When the (001) face of EuP2Rh2 in I4/mmm (P-terminated, with 2 Rh beneath) is calculated with r²SCAN, the work function φ is 4.9 eV.